| Compound | Space group | Theory | Remark | Hole effective mass (harmonic mean over directions) [m_e] |
|---|---|---|---|---|
| PbSrAsSbO6 | F-43m | HSE | doubtful | 0.584 |
| pyrochlore lanthanum stannate | - | r²SCAN | - | 1.035 |